Computed values

Q: What does r2SCANh give for PbLa7GaAl7O24 in P1?
A: The D_calc is 6.90 g/cc.

Q: What does r2SCAN+D4 give for LiSb4Te4 in P-3m1, #164?
A: The shear modulus μ is 16 GPa and the elastic modulus (E) is 41 GPa.